Task: estimate the HSE06 result for CrTlH2Cl8 (space group #2).
Answer: calculated smallest direct band-gap energy Eg,dir 3.28 eV and bandgap calculated with spin–orbit coupling (SOC) 3.29 eV

Q: What does r²SCAN give for CuSr2P2 (space group #12)?
A: The imaginary part of the interband dielectric function at 0.5 eV is 0.14, the imaginary part of the interband dielectric function at 0.75 eV is 0.29, the imaginary part of the interband dielectric function at 1 eV is 0.75, the imaginary part of the interband dielectric function at 1.25 eV is 2.8, the imaginary part of the interband dielectric function at 1.5 eV is 4.2 and the imaginary part of the interband dielectric function at 2 eV is 8.5.

Q: What does r²SCAN give for CrScY2S6 (space group #14)?
A: The energy offset ΔE to the next same-spin valence band is 0.11 eV.

Task: estimate the r²SCAN result for SnNiMg (space group #216).
Answer: bare intraband plasma frequency ħω_p 7.04 eV, lowest plasmon energy ħω_pl 14.30 eV, plasmonic quality factor −ε1/ε2 at 633 nm 0.77, opaque-surface solar absorptance α_sol 31 %, visible light transmittance of a 10 nm film 44 % and mean imaginary part of the interband dielectric function from 800 to 2500 nm 17